Simulation summary

## a-InGaZnO₄, O atom (bonded to 2 In and 1 Zn at 2.01 to 2.06 Å), defect-free, melt-quenched sample 7
r2SCAN meta-GGA results
remark: such values missed their lab check; a learned potential made the glass
nuclear quadrupole coupling constant C_Q of ¹⁷O: 3.16 MHz
electric-field-gradient (EFG) asymmetry η: 0.18

## bulk Cu2O (Pn-3m), etch reaction 1/2 Cu2O(s) + CH3COOH(g) → Cu(CH3COO)(g) + 0.5 H2O(g)
r2SCAN+rVV10 results
overall reaction energy, normalised to the number of atoms removed: 2.69 eV

## CuAu-ordered Ga₀.₅Al₀.₅As, W dopant on an Al site (W_Al), atomically ordered alloy
r2SCAN with HSE06 band edges results
ZPL for capture of a valence-band hole (initial charge state 0): 1.10 eV
lattice relaxation energy for hole capture by the 0 charge state: 0.07 eV
FWHM at 300 K of the luminescence from hole capture by a centre of charge 0: 0.14 eV

## Ge:Tl (Fd-3m, [Tl] = 3.4×10²⁰ cm⁻³, 0.781% of Ge sites), periodically repeated neutral dopants, lattice constants fixed at the undoped r2SCAN values, no SOC, L-point conduction band edge
r2SCAN meta-GGA results
remark: not checked against measurements
dopant-induced VB edge shift (host-core reference): 0.103 eV
unfolded spectral weight of the valence band maximum: 90 %
VBM weight on Tl: 3.4 %
shift of the conduction band minimum on doping, referenced to the host atomic cores: 0.024 eV
unfolded spectral weight of the conduction band minimum: 98 %
thallium character of the conduction band edge: 0.3 %

## the aqueous cleavage of the Si-N bond of Si(OSi(OH)3)(OH)2-NHSiH3 (a cluster model of nitride with silica on it) by F⁻, 3 further explicit waters, etchant at 1 mol/L, associative path
B3LYP-D4/C-PCM results
remark: this method missed its lab check; ωB97M-V's Si-N barriers are far below those from measured etch rates
ΔG at 25 °C from the lower to the upper of the two points defining the ωB97M-V barrier: 61.2 kJ/mol

## Au (Fm3̄m), Cu replacing Au at the peak of the γ-surface path for a 1/6[112̄] displacement on (111)
RPBE on r2SCAN geometries results
remark: not checked against measurements
E_seg at the site nearest the fault plane, negative for binding: 0.043 eV
E_seg at the most stable site near the fault, negative for binding: 0.000 eV

## CH₃CH₂I* dissociation to C₂H₅* + I* at the (110) surface of molybdenum
rev-vdW-DF2 results
remark: this method missed its lab check
reaction barrier measured from the adsorbed reactant: 0.25 eV
transition-state energy relative to the gas-phase reactant: -1.16 eV

## isolated slab with 6 metal-atom layers built from bulk P21/c ZrO₂ in the (001) orientation, surface excess of 1 O per 27 Å² on each side, as peroxo species
r2SCAN+rVV10 results
remark: not checked against measurements
γ_surf (mean of both faces, relative to the crystal and free O2 at 0 K): 1.81 J/m^2
energy with respect to the bulk monoclinic (P21/c) phase and isolated O₂ at 0 K: 506.5 meV per cation
peroxide formation energy per added O, referenced to the clean slab and O₂ (negative = exothermic): -0.020 eV
vacuum-level difference ΔE_vac between the two sides (absolute value): 0.01 eV
ionisation energy minus that of the adsorbate-free film (taken from the bulk valence band edge, mean of both sides): -0.06 eV

## reaction Ru(C6H6)(chd)* → Ru(cyclo[CCHCHCHCHCH])(chd)* + H* on Al-terminated RuAl(100), chd: 1,3-cyclohexadiene
r2SCAN+rVV10//rev-vdW-DF2 results
remark: the same calculation in rev-vdW-DF2 missed its lab check; the barrier may be too low, as DFT didn't follow the whole path
reaction barrier measured from the adsorbed reactant: 0.87 eV
transition-state energy relative to the gas-phase reactant: 0.19 eV

## the gas-phase dissociative electron attachment e⁻ + MoHF5 → MoHF4 + F⁻
CCSD(T)//ωB97X-D3(BJ) results
remark: not checked against measurements; some of this molecule's thresholds have a large triples correction
thermochemical threshold Eth(0 K): 0.03 eV

## gas-phase EI fragmentation AsClBr + e⁻ → [AsCl]⁺ + Br + 2e⁻
PBE0-D3(BJ)//ωB97X-D3(BJ) results
remark: not checked against measurements
thermochemical threshold Eth(0 K): 11.69 eV

## Al(CH₃)₂I(ads) on Al₃Ta(110) with Al termination
detailed balance with unit sticking on RPBE//rev-vdW-DF2 results
remark: the same calculation in rev-vdW-DF2 missed its lab check on binding energies; some starts fell apart, so it may be short-lived
log10 k_des(200 °C) in s⁻¹: 11.8
log10 k_des(300 °C) in s⁻¹: 12.8
log10 k_des(400 °C) in s⁻¹: 13.6

## rutile TiO2, (111) film at +3% biaxial strain, space group Cc, the ideal rutile cell's axes a ≤ b, single domain at 0 K and fixed strain
DFT-LDA results
remark: the same calculation in r2SCAN+rVV10 missed its lab check; functionals disagree on how polar it is; the cell is polar, so this may be a frozen ferroelectric's response; r2SCAN+rVV10 missed a lab check of how strain shifts anatase's soft mode; undoped rutile TiO2 comes out much too soft
induced out-of-plane polarisation at a field of 1 MV/cm, in the softer sense: 20.51 μC cm⁻²
out-of-plane energy storage density at 1 MV/cm (softer polarity): 9.00 J/cm³

## substrate-free 1L 2H-MoTe₂ with one Li adatom
HSE06 hybrid DFT results
remark: not checked against measurements
binding energy of the free neutral atom to the sheet (positive if bound): 1.51 eV

## gas-phase DEA reaction SbHCl₂ + e⁻ → SbCl₂ + H⁻
B2GP-PLYP-D3(BJ)//ωB97X-D3(BJ) results
remark: not checked against measurements
thermochemical threshold Eth(0 K): 2.00 eV

## bare TiN (100) substrate, N atom (in C9H24HfN3; bonded to 2 C and Hf, and to Ti of the surface; one of 2 alike) of the adsorbed product of the step Hf(NEtMe)4 → Hf(NEtMe)3* + NEtMe*, coverage = 0.86/nm2
r2SCAN ΔSCF on r2SCAN+rVV10 geometries results
remark: its lab check passed, but had no case like this; the product may have lower forms; the hole is probably overscreened in this small cell
N 1s core-level binding energy (CLBE, Fermi-level reference, aligned to one measured peak): 399.38 eV
N 1s chemical shift referenced to the substrate's own N 1s line: 2.16 eV
N 1s core-level shift from the substrate line (final-state part only): 1.15 eV

## WC-type NbN (P6̄m2), r²SCAN geometry
LAK + Boltzmann transport with a constant mean free path results
remark: the same calculation in r2SCAN missed its lab check
ordinary Hall coefficient R0 at 295 K in a weak field parallel to a (negative for electron-like carriers): 85.4 ×10⁻¹⁰ m³/C
ordinary part of the weak-field Hall coefficient at 295 K for H//c (RH < 0 if electron-like): 63.4 ×10⁻¹⁰ m³/C
orientation-averaged normal Hall coefficient at 295 K (low field, negative for n-type conduction): 78.0 ×10⁻¹⁰ m³/C

## adsorption layer of NO on the (210) facet of HfSi (silicon termination, cell edges b < c < a), lateral cell area: 1.07 nm²
r2SCAN+rVV10//rev-vdW-DF2 results
remark: not checked against measurements; the surface itself rearranges; at best metastable in rev-vdW-DF2
average chemisorption or physisorption energy per adsorbate at 9.4 per nm², negative if bound: -2.51 eV
average chemisorption or physisorption energy per adsorbate at 10.3 per nm², negative if bound: -2.39 eV

## SiBr₃Cl(ads) → SiBr₃(ads) + Cl(ads) on Si-terminated NbSi₂(101̄2)
optB88-vdW//rev-vdW-DF2 results
remark: the same calculation in rev-vdW-DF2 missed its lab check; the path may rise further; only an estimate, as no saddle converged
reaction barrier measured from the adsorbed reactant: 0.43 eV
transition-state energy relative to the gas-phase reactant: -0.19 eV

## zinc oxide ZnO, interstitial Li (Liᵢ), N_defect = 1e20 cm^-3, charge state +1, free-carrier scattering omitted
PBEsol (partly with r2SCAN force constants) + T-matrix and Boltzmann transport results
remark: the same calculation in r2SCAN missed its lab check on dopants that give free carriers; the defect's scattering is probably a little low
κ_lat perpendicular to c at 300 K: 34.8 W/m·K
phonon thermal conductivity parallel to the c-axis at T = 300 K: 38.8 W/m·K

## e + In(SiH₃) → In+ + SiH₃- + e (ion-pair production, gas phase)
B2GP-PLYP-D3(BJ)//ωB97X-D3(BJ) results
remark: not checked against measurements
thermochemical threshold Eth(0 K): 6.56 eV

## SiH₂(ads) → SiH(ads) + H(ads) on Si-terminated Mo₅Si₃(110)
RPBE//rev-vdW-DF2 results
remark: not checked against measurements
ΔE of reaction with adsorbates at infinite separation: -0.25 eV

## the reaction CC(O)O* → CO2* + C* on Ru(10-15)
rev-vdW-DF2 results
carbon–carbon distance in the transition structure (bond being broken): 2.15 angstrom
absolute value of the transition-state imaginary frequency, frozen slab: 472 cm^-1
transition-state net Bader charge of the adsorbate: -1.22 e
ZPE difference between transition state and initial state: -0.07 eV

## zincblende Si₀.₅Ge₀.₅ (F4̄3m), vacant Si site (Va_Si), an ordered alloy, charge -3, spin 1/2, about C2v symmetry, nucleus: Si with 4 Ge at 2.40 to 2.42 Å, 6.32 Å from the atom with the most spin, mean of 2 alike
DD-PBE0 on HSE06 geometries results
Voronoi spin population of the atom: 0.016 electrons